Calculated properties

At the DFT (PBE) level, Ga₂ScAlAs₄ (space group No. 6) (1/1 superlattice) shows an average electron effective mass of 0.06 m₀.

At the PBE+D3(BJ) level, a two-dimensional crystal of ordered In₀.₅Ga₀.₅Te (180°-twisted bilayer, Te-on-Te stacking) shows an a of 4.174 Å, a mean nearest-neighbour (NN) spacing of 2.690 Å, a geometric thickness (center to center of the outermost atoms) of 14.72 Å and an interlayer separation d (center to center) of 9.387 Å.

According to PBE+D3(BJ), a two-dimensional crystal of MnBi₂Te₄ (bilayer, one layer rotated by 180°, Te directly above Bi) has an a of 4.261 Å, a mean nearest-neighbour (NN) spacing of 2.969 Å, a geometric thickness (center to center of the outermost atoms) of 24.53 Å and an interlayer separation d (center to center) of 13.68 Å.

At the DFT (PBEsol) level, SnPbSSe (space group P3m1) (4 + 4 superlattice) shows a mean atomic volume of 27 Å³ per atom.